DFT results

| crystal | space group | functional | result |
|---|---|---|---|
| Hf2FeCo3 | R-3m | r2SCAN meta-GGA | maximum ρλ over the transport axes 18.0 ×10⁻¹⁶ Ω m²; degree of spin polarization of the current 46 % |
| YPd$_3$Zn$_2$ | P6/mmm | r2SCAN meta-GGA | maximum ρλ over the transport axes 20.4 ×10⁻¹⁶ Ω m² |